Computed values

According to r²SCANh, Cu16Cd7PdSi8Te8S24 [#8] has a crystallographic density Dx of 4.86 g/cm^3 and a formation energy with respect to competing phases of 65 meV/atom.
At the r²SCAN+rVV10 level, BaCu2O4 [P4/mnc] shows a crystallographic density Dx of 5.04 g/cm^3, a formation energy with respect to competing phases of 58 meV/atom and a cohesion energy of 4.54 eV atom⁻¹.